Relaxed structures from a DFT study of these cases:
- an O vacancy with added 2 H near the interface of amorphous HfO2 on amorphous Al2O3
- an O vacancy near the interface of amorphous HfO2 on amorphous Al2O3

They can include metastable forms and reference structures, such as a clean host or a free molecule. Learned potentials proposed many of the starting structures, and made any amorphous part.

A periodic cell (Al52H2Hf40O157, charge +1, net moment 1 μB), relaxed in r2SCAN:
251
Lattice="11 0 0 0 11 0 0 0 23.3476" pbc="T T T"
Al 3.329 7.171 0.016
O 0.757 4.513 0.14
Hf 0.059 6.549 0.276
Hf 1.224 9.498 0.29
Hf 4.695 2.26 0.424
O 2.456 0.157 0.549
O 9.671 3.083 0.496
O 3.772 5.455 0.53
O 7.089 7.254 0.633
Hf 8.176 1.837 0.791
Hf 4.495 9.999 1.024
Hf 8.039 8.943 1.072
O 1.797 7.636 1.155
O 10.006 8.188 1.157
O 4.418 7.84 1.35
O 8.606 10.98 1.48
O 7.483 4.966 1.559
O 0.974 1.901 1.667
Hf 5.374 5.789 1.813
O 6.31 9.841 1.803
O 5.068 3.723 1.937
O 4.41 1.107 2.017
O 10.177 5.583 2.001
Hf 0.054 3.725 2.115
O 0.848 9.93 2.284
O 7.062 1.764 2.595
Hf 2.325 0.703 2.762
O 3.433 9.895 2.786
O 1.688 4.372 2.912
Hf 2.865 7.948 3.063
Hf 10.606 8.494 3.126
O 8.41 9.052 3.162
Hf 8.461 5.253 3.282
O 3.892 6.251 3.304
Hf 7.398 10.911 3.366
O 9.556 3.46 3.532
O 6.593 6.418 3.486
Hf 5.288 2.558 3.623
O 1.088 7.307 3.558
O 3.453 1.831 4.123
O 9.381 6.983 4.123
O 7.118 3.982 4.361
O 8.969 0.575 4.494
O 1.263 0.817 4.467
Hf 2.646 4.979 4.493
O 4.554 4.157 4.553
Hf 7.417 7.919 4.691
O 6.301 9.734 4.664
O 10.71 9.21 4.981
O 6.468 1.531 5.132
Hf 8.392 2.524 5.068
O 3.095 8.292 5.184
Hf 10.753 0.13 5.521
O 1.84 3.443 5.523
Hf 5.744 5.502 5.576
O 1.232 6.031 5.714
O 7.754 6.101 5.789
O 5.694 7.55 5.788
O 4.174 0.246 6.018
Hf 10.345 7.187 6.046
Hf 4.682 9.309 5.975
Hf 2.629 1.613 6.122
O 9.996 5.082 6.14
O 10.274 2.114 6.202
O 8.535 8.626 6.184
O 3.794 5.746 6.322
O 1.413 0.014 6.876
O 8.074 3.161 6.942
Hf 0.602 4.144 6.943
Hf 2.53 7.169 6.917
O 4.364 2.799 6.977
Hf 5.642 1.238 7.174
O 0.764 8.224 7.21
O 9.884 10.629 7.424
O 7.71 0.799 7.55
O 6.252 5.015 7.49
Hf 8.382 5.111 7.519
Hf 7.933 9.818 7.609
O 5.871 10.039 7.604
O 1.561 2.458 7.817
O 3.641 8.671 7.808
O 9.504 6.946 7.874
Hf 9.411 1.811 8.11
O 1.534 5.586 8.144
O 10.08 3.835 8.422
Hf 0.614 9.909 8.389
O 3.852 0.747 8.575
Hf 4.941 4.033 8.677
O 6.008 2.327 8.925
O 10.974 0.793 9.381
O 8.426 9.252 9.409
Hf 4.263 9.905 9.386
O 3.184 3.472 9.53
O 4.189 5.847 9.494
Hf 2.216 1.613 9.559
O 8.35 5.48 9.563
O 2.116 10.333 9.725
Hf 2.174 5.235 9.931
Hf 9.421 7.331 9.896
O 0.116 8.559 9.939
O 8.87 2.204 10.021
O 5.748 8.424 10.06
O 5.878 10.921 10.318
O 0.812 3.876 10.514
Hf 9.587 4.091 10.547
O 2.325 7.055 10.731
O 5.648 3.928 10.792
Hf 5.671 1.843 10.886
Hf 4.487 7.187 10.992
O 10.454 6.058 11.074
Hf 7.239 9.605 11.088
O 3.758 1.514 11.19
O 3.64 9.087 11.226
Hf 10.191 0.898 11.323
O 1.323 1.498 11.532
O 8.333 7.861 11.507
Hf 1.548 8.915 11.473
H 3.463 4.425 11.718
O 8.215 0.301 11.773
O 10.237 2.77 12.119
O 8.241 4.418 12.069
Al 6.515 4.72 12.073
H 3.316 5.101 12.095
O 6.105 6.457 12.064
O 10.969 10.152 12.102
Al 0.948 3.254 12.185
Al 2.768 1.236 12.687
O 6.471 2.097 12.728
Al 10.746 6.295 12.819
Al 7.455 7.314 12.997
O 1.04 7.537 13.023
O 6.8 9.096 13.012
O 0.747 4.838 13.104
O 2.121 10.492 13.216
Al 8.106 1.34 13.356
O 2.263 2.905 13.369
O 4.268 0.656 13.611
O 9.047 6.331 13.583
O 9.828 0.772 13.655
Al 2.641 6.748 13.771
O 6.554 4.587 13.873
Al 0.329 10.701 13.89
Al 8.349 4.55 14
O 3.497 8.281 14.103
Al 5.62 1.564 14.219
O 8.625 2.818 14.306
Al 3.579 10.084 14.29
O 7.016 0.482 14.549
O 4.335 5.898 14.495
Al 1.531 4.12 14.689
Al 6.828 9.717 14.686
O 6.731 7.308 14.757
O 0.854 1.223 14.906
Al 10.222 2.143 14.915
Al 5.354 4.631 15.148
Al 4.884 7.56 15.059
O 1.917 5.869 15.161
O 10.813 9.659 15.22
O 10.828 3.844 15.327
O 5.182 9.532 15.333
O 5.197 2.812 15.411
O 8.226 9.175 15.62
O 8.404 5.209 15.805
O 3.092 10.883 15.79
Al 8.204 7.294 15.892
O 2.395 3.236 16.01
Al 2.181 1.387 16.054
O 9.979 7.078 16.206
O 9.633 1.22 16.312
Al 10.237 5.191 16.45
Al 9.319 10.417 16.361
Al 0.051 8.458 16.501
O 4.315 7.353 16.719
O 5.832 4.895 16.896
Al 2.243 6.266 16.885
Al 4.354 10.326 17.018
Al 5.498 2.415 17.183
O 1.614 7.937 17.172
Al 7.625 4.671 17.343
O 5.311 0.742 17.372
O 7.241 2.859 17.375
O 0.697 5.513 17.401
O 7.365 7.164 17.494
Al 8.509 1.662 17.564
O 10.343 9.691 17.639
O 8.017 10.979 17.612
O 2.473 1.576 17.764
Al 2.521 3.411 17.811
Al 5.626 7.635 17.839
O 9.559 4.374 17.935
O 3.179 5.197 17.96
O 5.525 9.351 18.053
O 2.957 10.087 18.198
O 4.397 3.18 18.433
Al 4.901 4.995 18.477
Al 2.119 8.677 18.699
Al 6.877 10.262 18.705
O 1.149 3.556 18.974
O 9.136 2.05 19.138
Al 0.132 5.063 19.067
O 7.608 5.132 19.089
O 5.338 6.595 19.201
Al 10.694 10.377 19.235
Al 2.689 0.519 19.254
Al 8.02 6.971 19.279
O 9.742 6.871 19.523
O 7.665 8.858 19.502
O 0.857 0.632 19.557
Al 8.805 3.835 19.587
O 0.682 8.995 19.694
O 3.067 7.921 19.946
O 1.118 6.257 19.996
O 6.715 0.434 20.103
Al 0.997 2.301 20.202
O 2.749 1.995 20.303
O 5.359 4.44 20.287
Al 3.978 3.213 20.397
O 9.451 10.776 20.392
Al 8.274 1.28 20.534
Al 0.014 7.565 20.479
O 3.786 10.651 20.538
O 10.241 4.244 20.553
Al 2.697 6.312 20.789
O 7.834 3.038 20.869
Al 5.737 6.1 20.994
O 7.29 6.983 21.03
O 2.991 4.536 21.136
Al 3.999 8.895 21.133
Al 7.267 8.728 21.208
Al 5.292 0.302 21.259
O 5.064 2.241 21.436
O 5.682 9.379 21.518
Al 6.382 3.495 21.648
O 4.337 6.976 21.726
O 0.482 2.425 21.91
Al 9.566 10.63 22.135
O 0.097 8.113 22.195
O 8.495 1.009 22.312
Al 10.384 3.885 22.341
O 6.39 5.102 22.426
O 1.951 6.356 22.443
O 8.403 9.314 22.44
O 9.46 5.572 22.725
O 3.147 8.984 22.773
Al 2.513 4.568 22.907
O 0.116 10.974 22.86
O 5.175 0.366 23.045
O 2.829 2.798 23.244
Al 1.356 1.544 23.272
O 6.622 2.717 23.298
Al 7.785 5.754 23.306

A periodic cell (Al52H2Hf40O157, charge +1, net moment 1 μB), relaxed in r2SCAN:
251
Lattice="11 0 0 0 11 0 0 0 23.3476" pbc="T T T"
Al 7.794 5.737 0.005
Al 3.312 7.174 0.035
O 0.754 4.521 0.151
Hf 0.057 6.558 0.274
Hf 1.201 9.505 0.328
Hf 4.687 2.276 0.432
O 2.43 0.168 0.546
O 9.666 3.089 0.508
O 3.763 5.459 0.53
O 7.107 7.252 0.647
Hf 8.169 1.845 0.809
Hf 4.498 9.996 1.012
Hf 8.052 8.945 1.077
O 1.758 7.627 1.179
O 10.03 8.218 1.159
O 4.419 7.836 1.35
O 8.596 10.981 1.47
O 7.481 4.966 1.599
O 0.972 1.927 1.669
Hf 5.369 5.804 1.83
O 6.31 9.831 1.805
O 5.06 3.734 1.937
O 4.407 1.122 2.014
O 10.174 5.615 2.015
Hf 0.052 3.749 2.137
O 0.849 9.915 2.327
O 7.064 1.758 2.616
O 3.421 9.913 2.728
Hf 2.319 0.709 2.755
O 1.659 4.395 2.977
Hf 2.888 7.969 3.112
Hf 10.633 8.419 3.145
O 8.429 9.045 3.168
Hf 8.453 5.266 3.34
O 3.904 6.25 3.312
Hf 7.374 10.888 3.369
O 9.54 3.469 3.54
O 6.584 6.442 3.496
Hf 5.277 2.578 3.629
O 1.126 7.242 3.662
O 3.456 1.808 4.127
O 9.422 6.985 4.161
O 7.077 3.959 4.338
O 1.237 0.843 4.445
O 8.951 0.55 4.493
Hf 2.627 5.057 4.54
O 4.52 4.172 4.559
Hf 7.457 7.927 4.725
O 6.317 9.726 4.7
Hf 8.371 2.501 5.046
O 10.754 9.175 5.004
O 6.438 1.532 5.141
O 3.189 8.347 5.083
Hf 10.745 0.12 5.497
O 1.854 3.467 5.531
Hf 5.762 5.509 5.542
O 7.78 6.026 5.698
O 1.352 6.03 5.931
O 5.754 7.543 5.861
Hf 4.652 9.262 6.01
O 4.154 0.228 6.058
Hf 2.613 1.608 6.09
O 10.063 5.095 6.11
Hf 10.54 7.185 6.06
O 10.271 2.089 6.189
O 8.551 8.614 6.217
O 3.847 5.71 6.404
O 1.4 0.019 6.841
O 4.309 2.802 6.948
O 8.094 3.176 6.899
Hf 0.623 4.13 6.981
Hf 5.625 1.233 7.167
O 0.932 8.181 7.295
Hf 2.65 6.924 7.414
O 9.884 10.62 7.423
O 7.705 0.822 7.518
O 6.285 5.02 7.464
Hf 8.419 5.116 7.464
Hf 7.911 9.833 7.589
O 5.865 10.083 7.661
O 1.574 2.442 7.821
O 9.584 6.938 7.84
O 3.679 8.672 7.853
Hf 9.407 1.802 8.085
O 1.455 5.467 8.324
Hf 0.628 9.902 8.344
O 10.058 3.82 8.404
Hf 4.831 4.095 8.525
O 3.846 0.781 8.634
O 5.956 2.406 8.853
O 3.954 6.017 9.163
O 10.97 0.822 9.376
O 8.364 9.227 9.383
Hf 4.279 9.925 9.412
O 8.35 5.49 9.515
Hf 2.191 1.644 9.581
O 3.178 3.501 9.604
O 2.092 10.335 9.728
Hf 9.396 7.337 9.849
O 0.015 8.646 9.919
O 8.835 2.201 10.001
O 5.707 8.425 10.103
Hf 2.135 5.196 10.17
O 5.877 10.975 10.342
O 0.749 3.784 10.514
Hf 9.553 4.076 10.5
O 2.19 7.197 10.538
O 5.622 4.021 10.704
Hf 5.582 1.927 10.799
O 10.46 6.051 11.018
Hf 4.325 7.158 10.956
Hf 7.195 9.593 11.062
O 3.708 1.518 11.215
Hf 10.166 0.891 11.296
O 3.614 9.096 11.254
Hf 1.504 8.988 11.388
O 8.276 7.814 11.473
O 1.275 1.485 11.579
H 3.489 5.432 11.67
O 8.231 0.272 11.772
O 8.222 4.457 12.039
Al 6.497 4.729 12.01
O 10.165 2.763 12.132
O 10.938 10.166 12.111
Al 0.875 3.229 12.207
O 5.981 6.45 12.156
Al 2.731 1.253 12.703
O 6.444 2.103 12.65
Al 10.661 6.307 12.761
Al 7.411 7.328 12.979
O 0.908 7.59 12.984
O 6.799 9.098 13.009
O 0.73 4.888 13.06
O 2.1 10.498 13.23
Al 8.103 1.345 13.311
O 2.245 2.955 13.348
O 4.23 0.686 13.631
H 4.936 5.916 13.551
O 9.004 6.339 13.572
O 9.806 0.77 13.686
Al 2.424 6.894 13.667
O 6.545 4.536 13.841
Al 0.308 10.707 13.881
Al 8.344 4.548 13.965
Al 5.619 1.576 14.158
O 3.432 8.277 14.17
O 8.603 2.822 14.298
Al 3.551 10.105 14.289
O 4.513 5.87 14.44
O 7 0.501 14.511
Al 1.554 4.144 14.657
Al 6.837 9.741 14.665
O 6.712 7.32 14.76
O 0.861 1.243 14.885
Al 10.21 2.151 14.902
O 2.043 5.883 15.099
Al 4.88 7.653 15.078
Al 5.481 4.536 15.219
O 10.818 9.672 15.232
O 10.836 3.869 15.28
O 5.177 9.536 15.306
O 5.239 2.758 15.451
O 8.22 9.192 15.616
O 8.393 5.204 15.789
O 3.105 10.902 15.805
Al 8.197 7.309 15.88
Al 2.175 1.404 16.046
O 2.404 3.25 15.992
O 9.977 7.084 16.188
O 9.664 1.243 16.328
Al 10.242 5.201 16.422
Al 9.323 10.435 16.361
Al 0.045 8.468 16.513
O 4.301 7.278 16.688
O 5.858 4.9 16.919
Al 2.294 6.284 16.86
Al 4.322 10.339 17.05
Al 5.53 2.363 17.237
O 1.619 7.942 17.167
O 0.727 5.518 17.343
O 7.258 2.865 17.394
Al 7.66 4.686 17.364
O 5.358 0.688 17.49
O 7.36 7.155 17.481
O 8.015 0.005 17.599
Al 8.54 1.678 17.579
O 10.332 9.695 17.646
O 2.498 1.585 17.753
Al 2.535 3.417 17.798
Al 5.615 7.6 17.826
O 9.573 4.4 17.923
O 3.198 5.184 17.942
O 5.489 9.31 18.007
O 2.928 10.097 18.208
O 4.42 3.168 18.437
Al 4.912 4.975 18.502
Al 2.101 8.68 18.711
Al 6.803 10.317 18.652
O 1.15 3.563 18.944
Al 0.154 5.075 19.032
O 7.623 5.146 19.101
O 9.154 2.07 19.154
O 5.324 6.585 19.196
Al 10.681 10.389 19.244
Al 2.671 0.534 19.265
Al 8.011 7.008 19.275
O 0.841 0.657 19.54
O 9.735 6.908 19.503
O 7.615 8.901 19.464
Al 8.817 3.855 19.609
O 0.674 9.012 19.703
O 3.067 7.935 19.947
O 1.123 6.28 19.963
O 6.701 0.453 20.099
Al 0.975 2.328 20.198
O 2.731 2.016 20.298
O 5.354 4.448 20.301
Al 3.968 3.221 20.42
O 9.442 10.787 20.402
Al 8.266 1.288 20.541
O 10.269 4.26 20.546
Al 0.004 7.573 20.479
O 3.772 10.666 20.54
Al 2.694 6.328 20.793
O 7.837 3.053 20.874
Al 5.74 6.117 21.006
O 7.273 7.024 21.001
O 2.976 4.549 21.131
Al 3.983 8.907 21.149
Al 7.252 8.769 21.181
Al 5.283 0.317 21.264
O 5.063 2.253 21.44
O 5.664 9.399 21.525
Al 6.386 3.505 21.662
O 4.328 6.984 21.728
O 0.468 2.431 21.91
Al 9.547 10.642 22.149
O 0.077 8.106 22.19
O 8.479 1.024 22.317
Al 10.379 3.893 22.354
O 6.412 5.12 22.425
O 1.941 6.366 22.439
O 8.385 9.322 22.434
O 9.453 5.563 22.727
O 3.126 8.983 22.786
Al 2.506 4.576 22.91
O 0.096 10.973 22.876
O 5.166 0.383 23.046
O 2.821 2.806 23.232
Al 1.343 1.555 23.277
O 6.618 2.731 23.307

A periodic cell (Al52H2Hf40O157, charge +2), relaxed in r2SCAN:
251
Lattice="11 0 0 0 11 0 0 0 23.3476" pbc="T T T"
Al 3.297 7.168 0.038
O 0.734 4.51 0.142
Hf 0.041 6.546 0.248
Hf 1.181 9.487 0.316
Hf 4.671 2.257 0.424
O 9.651 3.086 0.501
O 3.746 5.453 0.54
O 2.42 0.147 0.574
O 7.084 7.255 0.63
Hf 8.151 1.844 0.792
Hf 4.472 9.994 1.037
O 10.022 8.217 1.139
Hf 8.039 8.94 1.056
O 1.744 7.616 1.209
O 4.389 7.833 1.371
O 8.574 10.981 1.471
O 7.467 4.976 1.582
O 0.948 1.907 1.675
Hf 5.362 5.789 1.811
O 6.298 9.823 1.791
O 5.048 3.723 1.942
O 4.398 1.099 2.022
O 10.17 5.614 2.014
Hf 0.028 3.734 2.107
O 0.844 9.906 2.326
O 7.06 1.764 2.625
Hf 2.305 0.694 2.756
O 3.428 9.888 2.82
O 1.663 4.368 2.938
Hf 2.87 7.943 3.128
Hf 10.625 8.411 3.115
O 8.428 9.036 3.15
Hf 8.45 5.268 3.315
O 3.897 6.242 3.327
Hf 7.377 10.884 3.336
O 9.529 3.471 3.532
O 6.577 6.437 3.498
Hf 5.271 2.573 3.629
O 1.113 7.241 3.69
O 3.426 1.841 4.115
O 9.416 6.989 4.152
O 7.07 3.965 4.339
O 8.941 0.537 4.487
O 1.243 0.808 4.463
Hf 2.615 4.99 4.486
O 4.524 4.185 4.558
Hf 7.464 7.929 4.708
O 6.295 9.711 4.653
Hf 8.37 2.497 5.035
O 10.744 9.169 4.983
O 6.431 1.543 5.165
O 3.183 8.172 5.241
Hf 10.724 0.108 5.494
O 1.801 3.47 5.538
Hf 5.8 5.511 5.516
O 7.811 6.024 5.685
O 1.403 6.027 5.906
O 5.754 7.528 5.861
O 4.136 0.225 6.046
Hf 10.536 7.224 6.044
Hf 4.682 9.29 5.975
Hf 2.589 1.614 6.071
O 10.122 5.141 6.146
O 10.258 2.059 6.165
O 8.536 8.645 6.202
O 3.917 5.531 6.606
O 1.413 0.028 6.873
O 4.277 2.776 6.858
O 8.137 3.203 6.89
Hf 0.691 4.223 7.046
Hf 5.62 1.237 7.178
Hf 2.686 7.038 7.218
O 0.932 8.22 7.27
O 9.911 10.617 7.424
O 6.351 5.052 7.469
Hf 8.463 5.144 7.47
O 7.708 0.833 7.558
Hf 7.947 9.843 7.615
O 5.879 10.082 7.626
O 1.602 2.492 7.843
O 9.592 7.008 7.837
O 3.688 8.725 7.832
Hf 9.426 1.829 8.057
Hf 4.742 4.184 8.284
O 10.102 3.856 8.402
O 1.513 5.63 8.39
Hf 0.674 9.935 8.368
O 3.889 0.813 8.653
O 5.908 2.531 8.783
O 3.942 6.109 9.234
O 10.982 0.826 9.367
O 8.498 9.297 9.409
Hf 4.285 9.934 9.395
O 8.408 5.553 9.527
Hf 2.163 1.653 9.613
O 3.254 3.563 9.597
O 2.127 10.437 9.77
Hf 9.485 7.348 9.867
O 8.856 2.232 9.97
O 0.262 8.513 9.97
O 5.818 8.516 10.037
Hf 2.216 5.142 10.191
O 5.832 0.028 10.41
O 0.871 3.701 10.49
Hf 9.568 4.098 10.503
Hf 5.498 2.058 10.728
O 5.6 4.158 10.746
Hf 4.705 7.055 10.84
O 3.442 8.669 10.932
O 10.59 6.011 10.973
Hf 7.27 9.685 11.07
O 3.64 1.599 11.22
Hf 10.142 0.933 11.28
O 8.446 7.929 11.495
O 1.232 1.438 11.606
Hf 1.452 9.07 11.555
O 8.228 0.343 11.752
O 3.101 6.077 11.832
O 8.277 4.468 12.03
O 6.24 6.52 12.036
O 10.158 2.784 12.086
Al 6.558 4.755 12.056
O 10.874 10.174 12.127
Al 0.863 3.199 12.218
O 6.417 2.149 12.579
Al 2.701 1.239 12.715
Al 10.753 6.281 12.744
H 4.538 3.836 12.804
O 1.08 7.507 12.821
Al 7.55 7.378 12.981
O 6.852 9.137 12.976
H 3.889 3.623 13.102
O 0.693 4.81 13.061
O 2.087 10.464 13.184
Al 8.064 1.409 13.293
O 2.169 2.89 13.39
O 9.101 6.35 13.541
O 4.201 0.67 13.6
Al 2.741 6.641 13.573
O 9.778 0.816 13.656
O 6.598 4.635 13.848
O 3.544 8.249 13.886
Al 0.246 10.747 13.909
Al 8.377 4.596 13.996
Al 5.569 1.63 14.097
O 8.587 2.856 14.277
Al 3.571 10.056 14.264
O 4.364 5.927 14.371
O 6.953 0.548 14.457
Al 6.805 9.786 14.641
Al 1.48 4.132 14.688
O 6.756 7.333 14.714
O 0.812 1.222 14.904
Al 10.165 2.166 14.918
O 1.951 5.881 15.039
Al 4.892 7.581 14.963
Al 5.358 4.657 15.082
O 5.149 9.53 15.249
O 10.774 9.661 15.201
O 5.181 2.845 15.344
O 10.781 3.87 15.305
O 8.178 9.234 15.608
O 8.402 5.241 15.793
O 3.029 10.835 15.761
Al 8.169 7.357 15.904
Al 2.15 1.371 16.046
O 2.356 3.227 15.983
O 9.941 7.124 16.211
O 9.591 1.243 16.311
Al 10.209 5.233 16.439
Al 9.276 10.445 16.371
Al 0.03 8.488 16.503
O 4.282 7.367 16.621
O 5.809 4.93 16.84
Al 2.262 6.297 16.792
Al 4.302 10.344 17.004
Al 5.471 2.43 17.117
O 1.603 7.957 17.142
O 5.269 0.758 17.301
O 7.209 2.884 17.328
Al 7.591 4.69 17.308
O 0.708 5.535 17.329
O 7.318 7.198 17.478
O 7.974 0.001 17.61
Al 8.46 1.682 17.559
O 10.322 9.727 17.629
O 2.468 1.576 17.745
Al 2.519 3.42 17.776
Al 5.567 7.642 17.791
O 9.573 4.411 17.935
O 3.171 5.208 17.88
O 5.488 9.362 18.005
O 2.928 10.096 18.199
O 4.389 3.194 18.395
Al 4.88 5.002 18.437
Al 2.09 8.68 18.691
Al 6.834 10.27 18.696
O 1.154 3.571 18.942
Al 0.138 5.066 19.014
O 7.58 5.146 19.05
O 9.085 2.082 19.125
O 5.286 6.605 19.163
Al 10.672 10.403 19.232
Al 2.661 0.531 19.253
Al 7.978 6.993 19.26
O 0.832 0.661 19.547
O 9.698 6.903 19.509
O 7.625 8.88 19.494
Al 8.791 3.868 19.579
O 0.65 9.009 19.677
O 1.091 6.269 19.97
O 3.032 7.936 19.951
O 6.675 0.453 20.092
Al 0.98 2.334 20.193
O 2.733 2.015 20.285
O 5.339 4.452 20.272
Al 3.962 3.229 20.388
O 9.425 10.807 20.384
Al 8.238 1.304 20.528
O 10.249 4.242 20.535
Al 10.98 7.574 20.457
O 3.746 10.659 20.548
Al 2.664 6.325 20.79
O 7.827 3.074 20.882
Al 5.696 6.111 20.981
O 7.244 6.992 21.002
O 2.966 4.547 21.133
Al 3.96 8.903 21.147
Al 7.232 8.735 21.199
Al 5.26 0.309 21.259
O 5.042 2.256 21.441
O 5.648 9.388 21.518
Al 6.36 3.509 21.651
O 4.302 6.983 21.728
O 0.463 2.423 21.908
Al 9.538 10.647 22.125
O 0.079 8.105 22.179
O 8.461 1.022 22.309
Al 10.361 3.88 22.329
O 6.357 5.116 22.432
O 8.383 9.319 22.424
O 1.924 6.359 22.451
O 9.433 5.56 22.722
O 3.107 8.976 22.799
Al 2.493 4.564 22.906
O 0.085 10.97 22.874
O 5.135 0.365 23.047
O 2.803 2.793 23.246
Al 1.326 1.54 23.276
O 6.597 2.727 23.307
Al 7.763 5.742 23.317
